{"formula": "Nb2Co2GaBi", "sg": "I-42d", "xc": "MACE-MPA-0 (machine-learned potential)", "bulk modulus B [GPa]": 173}
{"formula": "C8H7ClO2Ru", "sg": "P-1, #2", "case": "pressure: 4 GPa", "xc": "r2SCAN+D3(BJ)", "volume [Å³/atom]": 9}
{"formula": "Lu2Sc6SbAs7", "sg": "Imm2", "case": "+1% uniaxial strain along [010]", "xc": "SG4", "strain-induced change in total energy [meV/atom]": 1.010, "axial stress under uniaxial loading (tensile positive) [GPa]": 1.705}
{"formula": "CsRbAg6Te4", "sg": "C2/m", "case": "-1.6% uniaxial strain along [001]", "xc": "mBEEF", "calculated min. direct gap [eV]": 2.585}
{"formula": "In2Al5As4Bi3", "sg": "R3m, #160", "xc": "r²SCAN", "density [g/cm³]": 5.430, "mean distance to the closest neighbouring atom [Å]": 2.565, "a-axis lattice constant [Å]": 4.293, "unit-cell parameter c [Å]": 74.21, "average nearest-neighbor distance at the 4-coordinate Bi site [Å]": 2.752}
{"formula": "MgMnPt2N (magnesium manganese platinum nitride)", "sg": "P4/mmm, #123", "xc": "LDA", "remark": "not the ground state", "net magnetic moment μ [Bohr magnetons per atom]": 0.4}
{"formula": "Pb3CdSnTe5 (lead cadmium tin telluride)", "sg": "R-3m, #166", "case": "14% unlike-species pairs, R3m ordering", "xc": "r²SCAN", "density [g/cm³]": 7.519, "mean distance to the closest neighbouring atom [Å]": 3.187, "a-axis lattice constant [Å]": 4.538, "unit-cell parameter c [Å]": 110.8}
{"formula": "scheelite-type lanthanum arsenate", "xc": "r2SCANh", "calculated min. direct gap [eV]": 6.097}
{"formula": "argyrodite Li6PO5Cl", "xc": "HSE06", "calculated energy band gap [eV]": 7.3}
{"formula": "ZrTaC2 (zirconium tantalum carbide)", "sg": "P-3m1, #164", "xc": "HSEsol", "bulk modulus B [GPa]": 302}
{"formula": "Pt7Ge (platinum germanide)", "sg": "Fm-3m, #225", "xc": "PET-OMat-S (machine-learned potential)", "bulk modulus B [GPa]": 219}
{"formula": "ordered Ga0.5Al0.5As", "sg": "P63mc, #186", "xc": "HSE06+D3(BJ)", "remark": "doubtful: it includes the strain energy of another functional's geometry", "E_form [eV atom⁻¹]": -0.2}
{"formula": "intermetallic MnPt7", "sg": "I4/mmm, #139", "case": "under uniaxial strain of +2.25% in the [001] direction, other dimensions fixed", "xc": "PBEsol", "DOS within ~0.4 eV of EF [states/eV per atom]": 1.157, "maximum local spin moment [μB]": 3.870}
{"formula": "Pb3WO6", "sg": "Fm-3m", "xc": "HSE03", "calculated energy band gap [eV]": 0.9}
{"formula": "Hf2MoWO10", "sg": "Pm", "case": "+1% biaxial strain in the (001) plane", "xc": "PBEsol", "volume [Å³/atom]": 13}
{"formula": "LaAgPb2Al", "sg": "I-4m2", "case": "on the lattice of LaAgGa2Al", "xc": "BEEF-vdW", "calculated energy band gap [eV]": 0.0}
{"formula": "CaCrCoC2 (calcium chromium cobalt carbide)", "sg": "I-4m2, #119", "xc": "r²SCAN", "C13 [GPa]": 63.31, "C33 [GPa]": 166.8, "C44 [GPa]": 23.42, "maximum local spin moment [μB]": 1.317, "Voigt-Reuss-Hill Poisson ratio ν_VRH": 0.286, "polycrystalline longitudinal sound velocity [km s⁻¹]": 6.286}
{"formula": "K2Al2S3Te", "sg": "C2, #5", "xc": "PBEsol", "electron effective mass m* [m0]": 0.29}
{"formula": "Th2NiSnN2As2", "sg": "P-4m2, #115", "xc": "LDA", "DOS within ~0.2 eV of EF [states/eV per atom]": 0.250}
{"formula": "intermetallic Nb11Mo", "sg": "Cmmm, #65", "xc": "PET-OMat-S (machine-learned potential)", "lowest zone-center optical phonon frequency (negative if imaginary) [cm⁻¹]": 102.7}
{"formula": "Ag5Co2S4Br", "sg": "I4mm, #107", "case": "cell parameters taken from Na5Co2S4Br", "xc": "PBEsol+DMFT", "maximum dynamically screened moment of a d shell in the paramagnetic state [μB]": 2.760, "largest instantaneous d-electron local moment [μB]": 2.813}
{"formula": "intermetallic Ag2Cd2InGa", "sg": "Pm, #6", "case": "(001) biaxial strain, ε = +1.2%", "xc": "r²SCAN", "longest Cd–X distance (X = first-shell neighbor) [Å]": 3.517, "lattice strain Δd/d0 of the (001) planes [%]": -0.968}
{"formula": "intermetallic Pd7Al3", "sg": "C2/m, #12", "xc": "MEAM (force field)", "remark": "without LO-TO splitting", "maximum zone-center phonon frequency (no LO-TO splitting) [cm⁻¹]": 354}
{"formula": "LaAlS3", "sg": "R-3c", "case": "-1.5% uniaxial strain along [1-100]", "xc": "PBEsol", "volume [Å³/atom]": 20}